DFT results

## ordered Mg₂Sn₀.₂₅Si₀.₇₅O₄ (Pm)
HSE06 hybrid DFT results
optical absorption threshold at 10 per micron: 5.840 eV
optical reflectivity at a wavelength of 589 nm: 5.898 %
optical constant n at 589 nm: 1.641
k (589 nm): 0.000
optical constant n at 193 nm: 1.839
k (193 nm): 0.234

## Mg₃BN₃ (P4/mmm)
HSE12s results
optical absorption threshold at 10 per micron: 4.711 eV
optical reflectivity at a wavelength of 589 nm: 11.93 %
optical constant n at 589 nm: 2.054
k (589 nm): 0.038
optical constant n at 193 nm: 2.215
k (193 nm): 0.457